Simulation summary

| compound | symmetry | system | functional | median speed (heat carriers along the worst direction) [km/s] | median lifetime (heat carriers along the worst direction) [ps] |
|---|---|---|---|---|---|
| GeAsS | Pnna | at 600 K | r2SCAN+rVV10 | 1.3 | 31 |